{"formula": "Lu2NiO5", "sg": "P212121", "xc": "r2SCAN+U", "average volume per atom [Å³/atom]": 12.0}
{"formula": "NbO(PO4)", "sg": "P4/n", "xc": "DD-RSH-CAM with spin-orbit coupling", "calculated band gap [eV]": 6.57}
{"formula": "ZnSeF6", "sg": "P-1", "xc": "r2SCAN+rVV10", "E_f [eV/atom]": -2.04}
{"formula": "orthorhombic Sc4ZrN2", "sg": "No. 44", "xc": "DFT (r2SCAN)", "E_f [eV/atom]": -1.17}
{"formula": "orthorhombic Sr2ZnO2(SeO4)", "sg": "No. 62", "xc": "DFT (r2SCAN)", "average volume per atom [Å³/atom]": 17.1}
{"formula": "Sm2MgSnO6", "sg": "P21/c", "xc": "DFT (r2SCAN)", "elastic shear modulus [GPa]": 81, "Young modulus [GPa]": 208}
{"formula": "rhombohedral Rh2ZrS5", "sg": "No. 167", "xc": "r2SCAN+rVV10", "mass per unit volume [g/cm3]": 5.14, "decomposition energy (negative if stable) [meV per atom]": 113, "atomisation energy per atom [eV/atom]": 5.09}
{"formula": "CaTmMn2C2", "sg": "P-4m2", "xc": "DFT (r2SCAN)", "E_f [eV/atom]": -0.19}
{"formula": "triclinic Ba2CaRuSb3", "sg": "No. 1", "case": "compare: mixture", "xc": "RPBE", "RPBE equilibrium volume [Å³/atom]": 34.61, "ΔE_f (RPBE) [eV/atom]": -0.774}
{"formula": "CaScIO6", "sg": "P-31c", "xc": "hybrid DFT (HSE06)", "calculated minimum direct band gap [eV]": 4.86}
{"formula": "hexagonal Na3FeSc2Ir2O9", "sg": "No. 187", "xc": "DFT (r2SCAN)", "mass per unit volume [g/cm3]": 6.41, "atomisation energy per atom [eV/atom]": 5.35}
{"formula": "MgBO2F", "sg": "Cmc21", "xc": "DFT (r2SCAN)", "average volume per atom [Å³/atom]": 10.7}
{"formula": "Fe2Rh2H", "sg": "Cmce", "case": "(010) surface", "xc": "DFT (r2SCAN)", "γ_surf [J/m2]": 1.44}
{"formula": "trigonal Zr3O", "sg": "No. 162", "xc": "DFT (r2SCAN)", "elastic shear modulus [GPa]": 70, "Young modulus [GPa]": 180}
{"formula": "trigonal LaGaWO6", "sg": "No. 163", "xc": "DFT (r2SCAN)", "E_f [eV/atom]": -2.71}
{"formula": "monoclinic Ba2Ag4O3", "sg": "No. 12", "xc": "DFT (r2SCAN)", "E_f [eV/atom]": -1.25}
{"formula": "Cr2ZnGe", "sg": "Pmmn", "xc": "DFT (r2SCAN)", "mass per unit volume [g/cm3]": 6.88, "decomposition energy (negative if stable) [meV per atom]": 28, "atomisation energy per atom [eV/atom]": 3.10, "total DOS at the Fermi energy [per eV per atom]": 0.28}
{"formula": "MgTaSbO6", "sg": "P-421m", "xc": "r2SCAN+rVV10", "mass per unit volume [g/cm3]": 6.93, "atomisation energy per atom [eV/atom]": 5.92}
{"formula": "BaY2SnSe6", "sg": "Pmn21", "xc": "DFT (r2SCAN)", "average volume per atom [Å³/atom]": 26.9}
{"formula": "hexagonal La3ScGe3", "sg": "No. 189", "xc": "DFT (r2SCAN)", "mass per unit volume [g/cm3]": 5.92, "decomposition energy (negative if stable) [meV per atom]": 266, "atomisation energy per atom [eV/atom]": 4.63, "total DOS at the Fermi energy [per eV per atom]": 0.39}
{"formula": "CoSnO3", "sg": "R3c", "xc": "r2SCAN+U", "mass per unit volume [g/cm3]": 6.64, "decomposition energy (negative if stable) [meV per atom]": 11}
{"formula": "Cu2SiO4", "sg": "R-3", "xc": "r2SCAN+U", "net spin moment [μ_B/atom]": 0.00}
{"formula": "V2Mn2C3", "sg": "R-3m", "xc": "DFT (r2SCAN)", "E_f [eV/atom]": -0.32}
{"formula": "MgCo2Si4O10F2", "sg": "P-1", "xc": "r2SCAN+U+rVV10", "elastic shear modulus [GPa]": 29, "Young modulus [GPa]": 75}